Simulation summary

| formula | functional | DH_298 (bond dissociation enthalpy) [kJ/mol] | ΔrS(298 K, 1 bar) [J/(mol K)] |
|---|---|---|---|
| gas-phase reaction GeMe3(OiPr) → GeMe2(OiPr) + Me | PBE0-D3(BJ) | 324.2 | 165 |